Calculated properties

copper(I) iodide (CuI) (No. 216), tensile axis ∥ [110], all other σij = 0
functional: DFT-PBEsol
true tensile stress (at 15% tensile strain): 5.27 GPa